First-principles data

[r²SCAN] (10-10)-oriented Al2CaGe2O8 surface (space group P-3): surface energy = 1.12 J m⁻²